DFT results

LiMoN2 (R3m) | r2SCAN meta-GGA | bulk elastic modulus 166 GPa